compound  symmetry  system  functional  γ_surf [J m⁻²]
Lu7Y8MnO16(O2)8 (03-2) surface  P1, no. 1  -  DFT-r2SCAN  0.99
Hf3NbMn8 (0001) surface  P3m1, no. 156  -  DFT-r2SCAN  2.46
Ti6Si2B (11-21) surface  P-62m, no. 189  -  DFT-PBEsol  2.45
Fe2Rh (001) surface  Cmcm, no. 63  -  DFT-r2SCAN  2.33
Y4Te2Se (10-11) surface  R-3m, no. 166  -  DFT-r2SCAN  0.79
Cu2ZnSnTe3Se  Cm  (001) surface  DFT-r2SCAN  0.32
MnRh5Zn6 (001) surface  Immm, no. 71  -  DFT-r2SCAN  1.77
Sc3Cu2Ag  P4/mmm  (102) surface  r2SCAN+rVV10  1.68